DFT results

kyanite (Al₂SiO₅) (P1̄) was studied in HSE06, where its net magnetization equals 0.00 μB per atom.
Within HSE06+D3, AgCdSCl (P4̄m2) is found to have a net magnetization of 0.00 μB per atom.
Within r2SCAN, ReIr₂ (Cmcm) is found to have a net magnetization of 0.00 μB per atom.
NbB₃O₇ (Cmm2) was studied in r2SCAN, where its net magnetization equals 0.00 μB per atom.
TiSi(P₂O₇)₂ (P3̄) was studied in r2SCAN+rVV10, where its net magnetization equals 0.00 μB per atom.
Al₂SeS (R3m) was studied in HSEsol, where its net magnetization equals 0.00 μB per atom.
Within r2SCAN+rVV10, monoclinic TlGaS2 (C2/c) is found to have a net magnetization of 0.00 μB per atom.
Ga2O3 (P-3m1) was studied in r2SCAN+rVV10, where its net magnetization equals 0.00 μB per atom.
Ba8Nb7O24 (P3m1) was studied in r2SCAN (remark: the magnetic order is undecided), where its net magnetization equals 0.01 μB per atom.
Within r2SCAN+rVV10, B₃C₂N₅ (P3m1) is found to have a net magnetization of 0.00 μB per atom.
Within r2SCAN, ThAl₄C₄ (I4/m) is found to have a net magnetization of 0.00 μB per atom.
Within HSEsol, BiCu₁₆Hg₈Si₇Te₃₁I (Cm) is found to have a net magnetization of 0.00 μB per atom.
Within r2SCAN, Ra₂OsO₆ (Fm3̄m) is found to have a net magnetization of 0.00 μB per atom.
Within HSE06, beta-Fe₂O₃ is found to have a net magnetization of 0.00 μB per atom. Experimentally, Fe2O3 (γ) has a saturation moment per atom of 0.46 μB (0 K).
Within HSE06+D3, geikielite (MgTiO₃) (R3̄) is found to have a net magnetization of 0.00 μB per atom.
Ni₇Al₆Si₂ (R3̄m) was studied in r2SCAN, where its net magnetization equals 0.00 μB per atom.
Within r2SCAN+rVV10, Na₂LiBiO₄ (P2/c) is found to have a net magnetization of 0.00 μB per atom.
Li₄Ca₄Sb₃As (Pmn2₁) was studied in r2SCAN+rVV10, where its net magnetization equals 0.00 μB per atom.
Mg₂Ir₅BeB₂ (P4/mbm) was studied in r2SCAN, where its net magnetization equals 0.00 μB per atom.
KNa₁₁Rh₆F₃₆ (P3) was studied in r2SCANh (remark: the magnetic order is undecided), where its net magnetization equals 0.00 μB per atom.
PrRhTe (F-43m) was studied in r2SCAN+rVV10 (remark: 4f moments left out), where its net magnetization equals 0.00 μB per atom.
TlAc₃O₃ (C2/m) was studied in r2SCAN+rVV10, where its net magnetization equals 0.00 μB per atom.
La₆Zn₄O₁₃ (Ima2) was studied in r2SCAN+U, where its net magnetization equals 0.00 μB per atom.
Within r2SCAN, EuNi₂As₂ (P4/nmm) is found to have a net magnetization of 0.00 μB per atom.
BaSnN2 (R-3m) was studied in r2SCAN+rVV10, where its net magnetization equals 0.00 μB per atom.
Ce6BeO12 (R-3) was studied in PBEsol, where its net magnetization equals 0.11 μB per atom.
Within r2SCAN, KPt₄ (P6₃/mmc) is found to have a net magnetization of 0.00 μB per atom.
zircon-type ScVO₄ (I4₁/amd) was studied in HSE06, where its net magnetization equals 0.00 μB per atom.
LaAl2 (P6/mmm) was studied in r2SCAN, where its net magnetization equals 0.00 μB per atom.
Within r2SCAN, NaSr₂YOs₄Si₄ (P4/mmm) is found to have a net magnetization of 0.00 μB per atom.
Ta₃₂Se₅S₈ (Imm2) was studied in r2SCAN+rVV10, where its net magnetization equals 0.00 μB per atom.
Within r2SCAN, Y₂Be₃N₄ (Fmmm) is found to have a net magnetization of 0.00 μB per atom.